Simulation summary

| Compound | Case | Method | Remark | Result |
|---|---|---|---|---|
| Mo-doped α-Ga2O3 (space group R-3c), 1.56% Mo on the Ga sublattice, 6.5×10²⁰ cm⁻³ | neutral dopants in a periodic supercell, undoped r2SCAN lattice parameters, without SOC | r2SCAN meta-GGA | not checked against measurements | conduction band velocity renormalization v/v_undoped at the nominal Fermi level for one electron per dopant (corrected for Brillouin-zone folding) 0.99; conduction-band spectral weight after unfolding, at the energy one electron per impurity atom would reach 99 %; contribution of molybdenum orbitals to the conduction band at the hypothetical Fermi surface for one electron per dopant 0.3 %; contribution of the replaced host atom to the conduction band before doping, at the Fermi level for one electron per dopant 0.8 % |
| 3C polytype of SiC (F-43m) in which zinc substitutes for 1.56% of the carbon atoms (7.6×10²⁰ dopants per cm³) | neutral dopants in a periodic supercell, undoped r2SCAN lattice parameters, without SOC | LAK on r2SCAN geometries | not checked against measurements | v/v_0 of the valence band, unfolded, at the energy one hole per dopant would reach 0.87; spectral weight remaining in the unfolded VB where the Fermi level would lie for one hole per dopant 83 %; valence-band weight on Zn at the depth one hole per dopant would empty the band to 0.5 %; original-atom share of the valence band before doping at the one-hole-per-dopant level 1.1 % |
| GaAs (space group F-43m) doped with 6.9×10²⁰ cm⁻³ Sb occupying 3.12% of the As sublattice | neutral dopants in a periodic supercell, undoped r2SCAN lattice parameters, without SOC | r2SCAN meta-GGA | not checked against measurements | conduction band velocity renormalization v/v_undoped at the nominal Fermi level for one electron per dopant (corrected for Brillouin-zone folding) 1; conduction-band spectral weight after unfolding, at the energy one electron per impurity atom would reach 98 %; contribution of antimony orbitals to the conduction band at the hypothetical Fermi surface for one electron per dopant 1.0 %; contribution of the replaced host atom to the conduction band before doping, at the Fermi level for one electron per dopant 1.2 % |
| 3C-SiC (F-43m) with Pb on 1.56% of the C sites (7.6×10²⁰ cm⁻³) | periodic array of neutral dopants, at the undoped r2SCAN lattice, no spin-orbit coupling | r2SCAN meta-GGA | not checked against measurements | conduction band velocity renormalization v/v_undoped at the nominal Fermi level for one electron per dopant (corrected for Brillouin-zone folding) 1.01; conduction-band spectral weight after unfolding, at the energy one electron per impurity atom would reach 88 %; contribution of lead orbitals to the conduction band at the hypothetical Fermi surface for one electron per dopant 3.2 %; contribution of the replaced host atom to the conduction band before doping, at the Fermi level for one electron per dopant 0.4 % |
| heavily Si-doped GaAlAs2 (P-4m2) with 3.12% substitution on the As sublattice (6.8×10²⁰ cm⁻³) | non-SOC calculation, ordered alloy host at its undoped r2SCAN lattice constants, periodic neutral impurity array | HSE06 on r2SCAN geometries | not checked against measurements | carrier group velocity at the Fermi surface divided by that of the pristine host band, corrected for the array's zone folding 0.97; fraction of spectral weight remaining in the unfolded band at the Fermi surface (FS) 88 %; fraction of the band's weight on silicon at the Fermi surface 6.4 %; percentage contribution of the replaced atom to the undoped band at the Fermi level 2.4 % |
| 2H polytype of MoS2 (P63/mmc) with selenium replacing 6.25% of the sulfur (2.3×10²¹ dopant atoms per cm³) | bulk layered material, ordered neutral dopants, lattice constants fixed at pristine r2SCAN+rVV10 values, SOC neglected | LAK on r2SCAN+rVV10 geometries | not checked against measurements | conduction band velocity renormalization v/v_undoped at the nominal Fermi level for one electron per dopant (corrected for Brillouin-zone folding) 1.04; conduction-band spectral weight after unfolding, at the energy one electron per impurity atom would reach 98 %; contribution of selenium orbitals to the conduction band at the hypothetical Fermi surface for one electron per dopant 2.2 %; contribution of the replaced host atom to the conduction band before doping, at the Fermi level for one electron per dopant 1.8 % |
| ZnTe (space group F-43m) doped with 5.6×10²⁰ cm⁻³ Ga occupying 3.12% of the Zn sublattice | periodic dopant array, charge state q = 0, cell fixed to the undoped r2SCAN+rVV10 lattice, no SOC | TASK on r2SCAN geometries | not checked against measurements | conduction band velocity renormalization v/v_undoped at the nominal Fermi level for one electron per dopant (corrected for Brillouin-zone folding) 0.96; conduction-band spectral weight after unfolding, at the energy one electron per impurity atom would reach 87 %; contribution of gallium orbitals to the conduction band at the hypothetical Fermi surface for one electron per dopant 1.0 %; contribution of the replaced host atom to the conduction band before doping, at the Fermi level for one electron per dopant 1.7 % |
| bulk BAs (F-43m) in which Be substitutes for 6.25% of the B (N_Be = 2.3×10²¹ cm⁻³) | neutral dopants in a periodic supercell, undoped r2SCAN lattice parameters, without SOC | LAK on r2SCAN geometries | not checked against measurements | carrier group velocity at the Fermi surface divided by that of the pristine host band, corrected for the array's zone folding 0.98; fraction of spectral weight remaining in the unfolded band at the Fermi surface (FS) 84 %; fraction of the band's weight on beryllium at the Fermi surface 5.6 %; percentage contribution of the replaced atom to the undoped band at the Fermi level 2.8 % |
| Tl-doped GaAs (F-43m, 6.25% of Ga sites substituted, 1.4×10²¹ cm⁻³) | periodic dopants in charge state q = 0, undoped lattice parameters from r2SCAN, w/o SOC | HSE06 on r2SCAN geometries | not checked against measurements | conduction band velocity renormalization v/v_undoped at the nominal Fermi level for one electron per dopant (corrected for Brillouin-zone folding) 1; conduction-band spectral weight after unfolding, at the energy one electron per impurity atom would reach 96 %; contribution of thallium orbitals to the conduction band at the hypothetical Fermi surface for one electron per dopant 7.1 %; contribution of the replaced host atom to the conduction band before doping, at the Fermi level for one electron per dopant 3.9 % |
| Zn-site-doped ZnO (P63mc, [Ge]/([Ge]+[Zn]) = 2.78%, N_Ge = 1.2×10²¹ cm⁻³) | ordered neutral dopants, r2SCAN lattice parameters of the pristine host, site symmetry 3m, spin-orbit coupling neglected | TASK on r2SCAN geometries | not checked against measurements; another form is close in energy, and other methods may prefer it | carrier group velocity at the Fermi surface divided by that of the pristine host band, corrected for the array's zone folding 0.99; fraction of spectral weight remaining in the unfolded band at the Fermi surface (FS) 89 %; fraction of the band's weight on germanium at the Fermi surface 4.9 %; percentage contribution of the replaced atom to the undoped band at the Fermi level 1.2 % |
| heavily O-doped Si3Ge (P-4m2) with 6.25% substitution on the Ge sublattice (7.5×10²⁰ cm⁻³) | ordered alloy, periodic array of neutral dopants, at the undoped r2SCAN lattice, site symmetry mm2, no spin-orbit coupling | LAK on r2SCAN geometries | not checked against measurements | conduction band velocity renormalization v/v_undoped at the nominal Fermi level for one electron per dopant (corrected for Brillouin-zone folding) 0.87; conduction-band spectral weight after unfolding, at the energy one electron per impurity atom would reach 78 %; contribution of oxygen orbitals to the conduction band at the hypothetical Fermi surface for one electron per dopant 1.8 %; contribution of the replaced host atom to the conduction band before doping, at the Fermi level for one electron per dopant 1.6 % |
| heavily Mg-doped GaAlAs2 (P-4m2) with 6.25% substitution on the Ga sublattice (6.8×10²⁰ cm⁻³) | non-SOC calculation, ordered alloy host at its undoped r2SCAN lattice constants, periodic neutral impurity array | TASK on r2SCAN geometries | not checked against measurements | carrier group velocity at the Fermi surface divided by that of the pristine host band, corrected for the array's zone folding 0.95; fraction of spectral weight remaining in the unfolded band at the Fermi surface (FS) 95 %; fraction of the band's weight on magnesium at the Fermi surface 0.5 %; percentage contribution of the replaced atom to the undoped band at the Fermi level 0.9 % |
| 4H-SiC (space group P6₃mc) in which Tl replaces 6.25% of the C atoms (3.0×10²¹ cm⁻³) | periodically repeated neutral dopants, h site coordinated by 4 Si, r2SCAN lattice constants of the pristine host, site symmetry 3m, no SOC | TASK on r2SCAN geometries | not checked against measurements; the structure may be peculiar to so small a cell; another form is close in energy, and other methods may prefer it | v/v_0 of the valence band, unfolded, at the energy one hole per dopant would reach 0.73; spectral weight remaining in the unfolded VB where the Fermi level would lie for one hole per dopant 63 %; valence-band weight on Tl at the depth one hole per dopant would empty the band to 0.3 %; original-atom share of the valence band before doping at the one-hole-per-dopant level 4.6 % |
| In-site-doped In2O3 (Ia-3) with [Lu]/([Lu] + [In]) = 1.56% (4.8×10²⁰ cm⁻³) | neutral impurity under periodic boundary conditions, site surrounded by 6 O, site-symmetry group 2, cell held at the undoped r2SCAN lattice, without spin-orbit coupling | r2SCAN meta-GGA | not checked against measurements; another form is close in energy, and other methods may prefer it | conduction band velocity renormalization v/v_undoped at the nominal Fermi level for one electron per dopant (corrected for Brillouin-zone folding) 0.99; conduction-band spectral weight after unfolding, at the energy one electron per impurity atom would reach 99 %; contribution of lutetium orbitals to the conduction band at the hypothetical Fermi surface for one electron per dopant 0.3 %; contribution of the replaced host atom to the conduction band before doping, at the Fermi level for one electron per dopant 0.9 % |
| molybdenum-doped rutile GeO2 (P42/mnm), 4.17% Ge-site substitution, 1.5×10²¹ cm⁻³ | neutral dopants in a periodic supercell, undoped r2SCAN lattice parameters, without SOC | HSE06 on r2SCAN geometries | not checked against measurements | conduction band velocity renormalization v/v_undoped at the nominal Fermi level for one electron per dopant (corrected for Brillouin-zone folding) 0.92; conduction-band spectral weight after unfolding, at the energy one electron per impurity atom would reach 90 %; contribution of molybdenum orbitals to the conduction band at the hypothetical Fermi surface for one electron per dopant 3.4 %; contribution of the replaced host atom to the conduction band before doping, at the Fermi level for one electron per dopant 2.4 % |
| Nb-substituted cubic SrTiO3 (Pm-3m) ([Nb] = 1.0×10²¹ cm⁻³, 6.25% of Ti sites) | neutral dopants in a periodic supercell, undoped r2SCAN lattice parameters, without SOC | r2SCAN meta-GGA | not checked against measurements; forms that distort the whole host were lower | carrier group velocity at the Fermi surface divided by that of the pristine host band, corrected for the array's zone folding 1.03; fraction of spectral weight remaining in the unfolded band at the Fermi surface (FS) 97 %; fraction of the band's weight on niobium at the Fermi surface 5.0 %; percentage contribution of the replaced atom to the undoped band at the Fermi level 6.1 % |